formula, space group, method, result
YbCd4O(BO3)3, Cm, r²SCAN, mean Bader charge (Yb) 2.20 e; mean Bader charge (Cd) 1.37 e; mean Bader charge (B) 2.40 e; mean Bader charge (O) -1.49 e
MnNi4Cu3, P2/c, r²SCAN, mean Bader charge (Mn) 0.69 e; mean Bader charge (Ni) -0.12 e; mean Bader charge (Cu) -0.07 e
β-MgAgSb, P4/nmm, r²SCAN, mean Bader charge (Mg) 1.60 e; mean Bader charge (Ag) -0.34 e; mean Bader charge (Sb) -1.26 e
La3RuPt, P21/c, r²SCAN, mean Bader charge (La) 1.14 e; mean Bader charge (Ru) -1.60 e; mean Bader charge (Pt) -1.83 e
La2OS2, Cmc21, r²SCAN, mean Bader charge (La) 2.00 e; mean Bader charge (O) -1.35 e; mean Bader charge (S) -1.32 e
AuRhSe2, R-3m, r²SCAN, mean Bader charge (Au) 0.04 e; mean Bader charge (Rh) 0.38 e; mean Bader charge (Se) -0.21 e
CaNb3Se6, P63/mcm, r²SCAN, mean Bader charge (Ca) 1.51 e; mean Bader charge (Nb) 1.44 e; mean Bader charge (Se) -0.97 e
La2Cu3Zn6, P-62m, r²SCAN, mean Bader charge (La) 1.47 e; mean Bader charge (Cu) -0.63 e; mean Bader charge (Zn) -0.17 e
CsLiTeI6, P312, r²SCAN+rVV10, mean Bader charge (Cs) 0.84 e; mean Bader charge (Li) 0.90 e; mean Bader charge (Te) 0.95 e; mean Bader charge (I) -0.45 e
TiPt2Zn2, Cmmm, r²SCAN, mean Bader charge (Ti) 1.44 e; mean Bader charge (Pt) -1.07 e; mean Bader charge (Zn) 0.35 e
Ba3In2Te6, C2/c, r²SCAN+rVV10, mean Bader charge (Ba) 1.45 e; mean Bader charge (In) 0.78 e; mean Bader charge (Te) -0.99 e
Sr2PtRhO6, C2/m, r²SCAN, mean Bader charge (Sr) 1.63 e; mean Bader charge (Pt) 1.59 e; mean Bader charge (Rh) 1.60 e; mean Bader charge (O) -1.07 e
NaScIn2I6, R3, r²SCAN+rVV10, mean Bader charge (Na) 0.86 e; mean Bader charge (Sc) 1.80 e; mean Bader charge (In) 0.67 e; mean Bader charge (I) -0.67 e
TaRu3, P63/mmc, r²SCAN, mean Bader charge (Ta) 1.41 e; mean Bader charge (Ru) -0.47 e
SrSbSe2F, P4/nmm, r²SCAN+rVV10, mean Bader charge (Sr) 1.62 e; mean Bader charge (Sb) 1.01 e; mean Bader charge (Se) -0.88 e; mean Bader charge (F) -0.86 e
Sc3Pt4In, Pmma, r²SCAN, mean Bader charge (Sc) 1.69 e; mean Bader charge (Pt) -1.44 e; mean Bader charge (In) 0.68 e
NiTeO4, Imma, r²SCAN+U+rVV10, mean Bader charge (Ni) 1.40 e; mean Bader charge (Te) 3.39 e; mean Bader charge (O) -1.20 e
NbSe5, Cmcm, r²SCAN+rVV10, mean Bader charge (Nb) 1.61 e; mean Bader charge (Se) -0.32 e
Ba6Au3P, P21/c, r²SCAN, mean Bader charge (Ba) 1.12 e; mean Bader charge (Au) -1.59 e; mean Bader charge (P) -1.94 e
La2Ni3Zn2, C2/m, r²SCAN, mean Bader charge (La) 1.28 e; mean Bader charge (Ni) -0.72 e; mean Bader charge (Zn) -0.20 e
La2Pd4Ge3Si, P-4m2, r²SCAN, mean Bader charge (La) 1.60 e; mean Bader charge (Pd) -0.79 e; mean Bader charge (Ge) -0.08 e; mean Bader charge (Si) 0.17 e
C16H18O4, P-1, r²SCAN+rVV10, mean Bader charge (C) 0.24 e; mean Bader charge (H) 0.04 e; mean Bader charge (O) -1.17 e
Sc5MgAu4, P4/mmm, r²SCAN, mean Bader charge (Sc) 1.54 e; mean Bader charge (Au) -1.85 e
BaRhAsO6, P312, r²SCAN, mean Bader charge (Ba) 1.71 e; mean Bader charge (Rh) 1.83 e; mean Bader charge (As) 2.82 e; mean Bader charge (O) -1.06 e